Crystal & Symmetry & Case & Theory & Remark & Result \\
\hline
K2GeP2 & Ibam & - & r2SCAN+rVV10 & - & change of the mean refractive index with pressure 10.48 10⁻³ per GPa; largest stress-optic coefficient 31.54 per TPa; largest acousto-optic figure of merit for longitudinal sound 20.22 10⁻¹⁵ s³/kg; largest Brillouin figure n⁷p²/ρv 926 10⁻⁹ m² s/kg \\
SnSiF6 & P1 & - & PBEsol & - & density 3.95 g/cm³ \\
tetragonal Ca$_{2}$BeGe$_{2}$O$_{7}$ & P$\bar{4}$2$_{1}$m & - & PBEsol & without LO-TO splitting & highest zone-center phonon frequency 859 cm⁻¹ \\
Ru3Be & P4/mmm & - & time-dependent r2SCAN & - & main peak of electron energy loss by TDDFT 29.2 eV \\
rhombohedral LuMnSb & R3m & - & r2SCAN & - & volume 23 Å³ per atom \\
cubic AgIn$_{2}$SbBr$_{6}$ & Fm$\bar{3}$m & - & r2SCAN+rVV10 & - & hole mass in the heaviest direction 0.38 mₑ; holes' distance to the next band at their edge 1.24 eV; electrons' least distance to the next band, among the states near their edge 1.01 eV; holes' least distance to the next band, among the states near their edge 1.14 eV; greatest mass of either carrier in any direction 0.38 mₑ; greater of the two carriers' density-of-states masses 0.96 mₑ \\
Li3LuAs2 & P-3m1 & temperature: 300 & Boltzmann equation in PET-MAD, on a structure that the potential relaxed and DFT didn't & - & mean lattice thermal conductivity at 300 K by the Boltzmann equation in a learned potential 3.83 W/(m K); lattice thermal conductivity in its best direction at 300 K by the Boltzmann equation in a learned potential 4.09 W/(m K); lattice thermal conductivity in its worst direction at 300 K by the Boltzmann equation in a learned potential 3.71 W/(m K); ratio of the best direction's lattice thermal conductivity to the worst's at 300 K by the Boltzmann equation in a learned potential 1.10; mean lattice thermal conductivity with one isotope of each element at 300 K by the Boltzmann equation in a learned potential 3.89 W/(m K); mean width of the phonons, as a share of their frequency, at 300 K by the Boltzmann equation in a learned potential 2.3 % \\
tetragonal TbSc$_{4}$S$_{5}$ & I4/m & - & PBEsol & - & logarithmic mean energy of the phonons that couple 16.2 meV; London penetration depth without defects 42 nm; coherence length without defects 83 nm; spread of the superconducting gap over the Fermi surface 55 %; product of λ and the phonons' mean square energy 301 meV² \\
hexagonal LiBeSi & P6$_{3}$/mmc & - & PBEsol & - & density 1.98 g/cm³; states at Fermi level 0.22 per eV per atom \\
trigonal ZnPaSbO$_{6}$ & P312 & - & r2SCAN & - & volume 12 Å³ per atom \\
tetragonal Mg$_{3}$Pd$_{2}$AuH$_{3}$ & P$\bar{4}$m2 & - & r2SCAN & - & volume 12 Å³ per atom \\
tetragonal CsCaSb & P4/nmm & temperature: 1200 & PET-MAD, by classical dynamics at 300 K & - & linear thermal expansion at 300 K in dynamics under a universal potential 21.8 10⁻⁶/K \\